DFT results

crystal; space group; theory; remark; formation energy from the elements [eV per atom]
B2PSb; C2/m; PET-OMat-S (machine-learned potential); -; 0.88
MoPt3; P4/mmm; PET-OMAD-S (machine-learned potential); -; -0.26
VNbTiN3; Cm; DFT (LDA); doubtful: it includes the strain energy of another functional's geometry; -1.58
Ca3Al2Se6; R3; optB86b-vdW; doubtful: it includes the strain energy of another functional's geometry; -1.38
LuGa3SiGe3O14; C2/m; WC; doubtful: it includes the strain energy of another functional's geometry; -2.02
InLi4La; Cmmm; DFT-PBEsol; -; -0.14
Pb4SeTe3; Cmmm; DFT (r2SCAN); -; -0.54
CoRhP; F-43m; RPA@PBEsol; doubtful: it includes the strain energy of another functional's geometry; -0.51
In2CaS3O; Cm; SevenNet-0 (machine-learned potential); -; -1.19
Ba2CN2BrCl; Cm; DFT (r2SCAN); -; -1.78
ThLiNSe; R-3m; optPBE-vdW; -; -1.80
AlFe4VGe2; R-3m; DFT (r2SCAN); -; -0.07
Cu4AgTi; F-43m; hybrid DFT (HSE06); -; 0.02
InTl2Cs3O6; C2/m; r2SCAN+D3(BJ)-ATM; -; -1.29
BAs; P6_3/mmc; DFT (LDA); -; 0.95
Cd2Sn2SeTe3; R3m; hybrid DFT (HSE06); doubtful: it includes the strain energy of another functional's geometry; -0.36